Simulation summary

| formula | symmetry | functional | net magnetization [μB/atom] |
|---|---|---|---|
| tetragonal K₃NiO₄ | I4̄2m | r2SCAN | 0.62 |
| Lu3PdZn2In3 | P-62m | r2SCAN | 0.00 |